DFT (PBEsol) predicts that the (11-20) surface of TiCrC2 [R-3m] (4.4 Å film) (remark: doubtful) has an E_surf of 3.2 J m-2.
DFT (PBE) predicts that the (001) face of LaLuO3 (lanthanum lutetium oxide) [Pnma] (11.6 Å film) has an ionization energy of 5.0 eV.